Simulation summary

* Ir(EtCp)(chd) adsorbed on Ir(111) precovered with 5.6 CO per nm², 1.61 nm² cell, chd: 1,3-cyclohexadiene: rev-vdW-DF2 shortest bond from adsorbate C to surface Ir 2.28 Å, longest C-C bond length within the adsorbate 1.54 Å, longest Ir-C bond length within the adsorbate 2.40 Å